DFT results

With PBE, we obtain for CCo2Ta4 in Fd-3m a magnetization M of 0.26 μB/atom.
With PBEsol, we obtain for CsGaOSe in Pmm2 (2 GPa) an electronic DOS in a window of about ±0.2 eV centered on the Fermi energy of 0.219 states/eV per atom and an avg. Fermi velocity vF of 3.461 10⁵ m/s.
With SCAN, we obtain for LiCl in P63/mmc a ΔEf of -1.98 eV atom⁻¹. Measurements on LiCl (Fm-3m) find a formation enthalpy of -408.27 kJ/mol (powder, 298.15 K, solution calorimetry).
With PBE, we obtain for cubic perovskite yttrium monoaluminate a directional harmonic mean hole mass ⟨1/mh*⟩⁻¹ of 0.752 m_0, a Voigt–Reuss–Hill shear modulus of 137.7 GPa, a Young's modulus (Voigt–Reuss–Hill average) of 336.4 GPa, a second-order elastic constant C11 of 368.7 GPa and a second-order elastic constant C12 of 117.8 GPa.
With vdW-DF2, we obtain for Ru3Ta in Pm-3m a ΔEf of -0.20 eV atom⁻¹.
Calculations on Al2B4N5As in Cm with r²SCAN+rVV10 (remark: doubtful: the cells may differ in a second way, such as a distortion that only some of them made, so their differences needn't come from the stated change) yield an average volume per atom of 9.3 Å³ per atom.
Calculations on beta-Ga2O3 in C2/m (+2.4% biaxial strain in the (001) plane, other dimensions held) with GFN1-xTB (tight binding) yield an energy relative to the unstrained structure of 11.10 meV/atom and an average of the two in-plane principal stresses (tension taken as positive) of 6.270 GPa.
With PBE, we obtain for FeO3Sb in R3m an average volume per atom of 13.5 Å³ per atom.